| compound | space group | case | functional | result |
|---|---|---|---|---|
| Ta$_3$HfC$_4$ | No. 47 | - | r²SCAN+SOC | electronic density of states near the Fermi level (within about 0.2 eV) 0.301 states/eV per atom |
| Rh$_2$In$_3$ | No. 164 | uniaxial strain ε = -2.4% along [0001] | SCAN+rVV10 | electronic density of states near the Fermi level (within about 0.2 eV) 0.623 states/eV per atom; E$_{strained}$ − E$_{unstrained}$ 9.447 meV/atom; uniaxial stress (+ tensile, − compressive) -6.252 GPa |
| La$_2$Ru$_3$Co | No. 166 | - | DFT-PBEsol | electronic density of states near the Fermi level (within about 0.2 eV) 1.176 states/eV per atom; DOS spin polarization near E$_F$ -37.81 %; G$_H$ 15.85 GPa; Young's modulus E in the Hill approximation 45.94 GPa; elastic stiffness constant C$_{11}$ 179.2 GPa; elastic stiffness constant C$_{12}$ 158.9 GPa |
| GaAl3N3P | Cm | +1.5% biaxial strain in the (010) plane | DFT-PBEsol | electronic density of states near the Fermi level (within about 0.2 eV) 0.067 states/eV per atom; E$_{strained}$ − E$_{unstrained}$ 4.615 meV/atom; average in-plane stress (σ$_{xx}$ + σ$_{yy}$)/2 (tensile > 0) 3.632 GPa |
| B2 RhAl | Pm-3m | +2% uniaxial strain along [110], other dimensions held | vdW-DF-cx | electronic density of states near the Fermi level (within about 0.2 eV) 0.347 states/eV per atom; Fermi velocity averaged over the Fermi surface 4.928 10⁵ m/s; E$_{strained}$ − E$_{unstrained}$ 5.430 meV/atom; uniaxial stress (+ tensile, − compressive) 6.456 GPa |
| TaMoSe2Te2 | P3m1 | +1.6% biaxial strain in the (0001) plane | DFT-r2SCAN | electronic density of states near the Fermi level (within about 0.2 eV) 0.484 states/eV per atom |
| La$_2$ZnNiSb$_2$ | No. 187 | - | HISS+SOC | electronic density of states near the Fermi level (within about 0.2 eV) 0.451 states/eV per atom |
| V$_2$Pd | No. 129 | - | HSE12+SOC | electronic density of states near the Fermi level (within about 0.2 eV) 0.577 states/eV per atom |